Calculated properties

PBEsol gives CoIn2Te4 [No. 5] a theoretical band gap of 0.00 eV.